DFT results

Formula & Symmetry & Theory & Compression modulus [GPa] & lab value \\
\hline
zinc-blende GaP & F-43m & r2SCAN & 88 & bulk modulus 88.2 GPa (zincblende, ultrasonic) \\
Ir2Si & #62 & r2SCAN & 303 & - \\
HfPt2Zn & Pmmn & r2SCAN & 199 & - \\
Mg4Se3S & P-6m2 & r2SCAN+rVV10 & 71 & - \\
CuAg5 & #129 & r2SCAN & 109 & - \\
HfPd4PtAu4 & #65 & r2SCAN & 177 & - \\
Sn3Ge3N8 & #166 & r2SCAN & 209 & - \\
CaNi3O7 & R-3 & r2SCAN+U+rVV10 & 116 & - \\
HfW7 & Im-3m & r2SCAN & 287 & - \\
HgW2SeS3 & #10 & r2SCAN & 39 & - \\
Cs6K6Ge8Ta6Si4O45 & #5 & r2SCAN & 49 & - \\
InGa6Al5O18 & P3 & r2SCAN & 235 & - \\